First-principles data

Formula & Symmetry & Case & Functional & Remark & Result \\
\hline
K$_2$PdF$_4$ (potassium tetrafluoropalladate(II)) & No. 123 & - & mBEEF & - & calculated largest E$_g$ near the Fermi energy 1.969 eV; calculated energy gap between occupied and unoccupied states 1.969 eV \\
Zr$_7$ScPb$_8$ & No. 8 & - & optB86b-vdW & doubtful: it includes the strain energy of another functional's geometry & formation energy -0.14 eV/atom \\
SrH4N2 & I41/amd & (001) surface, 10.9 Å film & DFT-r2SCAN & - & electron affinity χ 1.46 eV \\
Cu$_2$GeSSe$_2$ & No. 8 & Sb substituting for Ge, 1 in every 5 substituted & SG4 & doubtful: it includes the strain energy of another functional's geometry & energy of substitution 0.41 eV \\